## Be4HfTi3Si4 (P2/m), Ta substituting for Ti (site 3 of 3), 1 in 6
DFT-PBEsol results
DOS within ~0.4 eV of E$_{F}$: 0.263 states/eV per atom